Task: estimate the DFT-HSE06 result for C on O's site with added H near the interface of amorphous Al2O3 on amorphous InGaZn4O7 (6.6 Å into the amorphous InGaZn4O7 from interface 1) (remark: one site in one model).
Answer: total spin moment in charge state +4 1 μ_B and highest Hirshfeld atomic spin density, on In, q = +4 0.31 μ_B

Task: estimate the r2SCAN+rVV10 result for the reaction PH3(g) + Cl* → PH2* + HCl(g) (exchange with a surface group; the two bonds swap partners) at a surface Ge atom on Cl-covered Ge(001)-2×1 (2.56 nm² surface cell) (remark: not checked against measurements).
Answer: ΔE‡ (from the adsorbed state) 0.45 eV, E_TS − E(separated reactants) 0.32 eV, reverse activation barrier measured from the adsorbed final state 0.28 eV and max(E_j − E_i) over all states i and later states j of the reaction path, including the desorbed state 0.45 eV

Task: estimate the DD-r2SCAN result for a Ge_{Ga}-Mn_{Ga} pair in alpha-gallium(III) nitride (total magnetic moment 3 μB for q = +2 and 4 μB for q = +1) (remark: the pair isn't bound at some charges; such barriers missed their lab check, and real ones can be far lower).
Answer: Marcus barrier for electron capture in charge state +2 2.33 eV and Marcus barrier for valence-band hole capture by the +1 charge state 0.00 eV

Q: What does r2SCAN+rVV10//rev-vdW-DF2 give for the reaction Ni(tmeda)Cl2* → Ni(CH3N(CH3)CH2CHN(CH3)CH3)Cl2* + H* on Al/Ni-terminated NiAl(110) precovered with 3.0 CH3CH(CH2)CH3 per nm² (1.64 nm² cell, tmeda: tetramethylethylenediamine) (remark: the same calculation in rev-vdW-DF2 missed its lab check on clean surfaces' barriers; the layer rearranges into a higher form than its reference, and a lower one may exist; may be bound too weakly, as this method favours another spin)?
A: The E_a from the adsorbed reactant is 2.58 eV, the E_TS relative to the gas-phase reactant is 1.71 eV and the transition-state energy relative to that on the clean surface, both referenced to the gas phase is 0.89 eV.

Q: What does PBEsol on r2SCAN geometries give for gallium diffusion by exchange with a vacancy in orthorhombic dimolybdenum carbide (Mo2C) in Pbcn (replacing molybdenum, paired with a molybdenum vacancy, axes a < c < b, rich limits from the pure elements or spontaneous vacancy formation, competing compounds not considered) (remark: the same calculation in r2SCAN missed its lab check; diffusion in real samples may be far faster)?
A: The Q with thermal equilibrium vacancies (Mo-rich limit) is 5.48 eV and the Q with thermal equilibrium vacancies (C-rich limit) is 5.17 eV.

Task: estimate the G0W0@ωB97X-D3(BJ)//ωB97X-D3(BJ) result for gaseous PI3 (name: phosphorus triiodide).
Answer: binding energy of occupied level 7, counted from the highest, with levels of like energy grouped 18.0 eV

Q: What does HISS give for W_{i} in baddeleyite-type hafnia (total magnetic moment 0 μB for q = +6 and 1 μB for q = +5) (remark: an unsure charge correction)?
A: The generalized coordinate change ΔQ, charge states +6/+5 is 2.31 amu^½ Å and the maximum atomic displacement between charge states +6 and +5 is 0.11 Å.

Q: What does r2SCAN+rVV10 give for the reaction OH* + phenol → OPh* + H2O (surface group's replacement) on wurtzite-phase ZnO(0001) ALD starting surface with 5.6 bridging hydroxyls (OH) per nm² (1.08 nm² surface cell) (remark: the polar slab has an unscreened field; the product isn't quite the equation's)?
A: The ZPE correction to the reaction energy, separated reactants → separated products is -0.05 eV.